Calculated properties

[HSE06 hybrid DFT] Si, v_Si–Se_Si, charge +1, spin 1/2, about Cs symmetry, nucleus: Si with 3 Si at 2.34 Å, with the most spin: net unpaired spin inside the atomic Voronoi polyhedron = 0.539 electrons, integrated s spin density inside the atomic PAW sphere = 0.036 electrons, site-projected net spin of p character (PAW sphere) = 0.179 electrons, d contribution to the site's PAW-sphere spin magnetisation = -0.002 electrons
[PBEsol on HSE06 geometries] monoclinic HfO₂, Oᵢ–Si_Hf, charge -1, spin 1/2, about C1 symmetry, nucleus: Hf with 7 O at 2.06 to 2.20 Å, 2.14 Å from the atom with the most spin (remark: this charge is never the stable one): net unpaired spin inside the atomic Voronoi polyhedron = 0.003 electrons